Simulation summary

a mean-field microkinetic model on rev-vdW-DF2 (worse than guessing on published processes) predicts that thermal ALD of Pt on Pt(111) from Pt(CH3)2(cod), then H2O2 (doses: 10 Pa for 2 s then 100 Pa for 10 s, with 5 s purges, cod: 1,5-cyclooctadiene) (remark: this model missed its lab check; the precursor already loosens a ligand as it lands; the model has no sink for the precursor's carbon, so any that stays limits growth; saturation is unsure, as dense layers rebuild the surface; self-limited growth, with solid C favoured) has a net Pt GPC at 200 °C of 1.3 atoms/nm².